With HSE06 on r²SCAN geometries, we obtain for a Zn atom (bonded to 4 O; 3.34 Å from the defect) at an O vacancy (charge 0; the missing O was bonded to 2 In and 2 Zn; nearest metals Zn at 1.5 Å, In at 1.9 Å, In at 2.4 Å, Zn at 2.6 Å and Zn at 3.0 Å) in amorphous In-Zn oxide (In:Zn = 1:3) (remark: such values missed their lab check; a learned potential made the glass; it may ionize in a larger cell; includes a lasting rearrangement of the glass) an electric quadrupole interaction constant C_Q(⁶⁷Zn) of 22.0 MHz.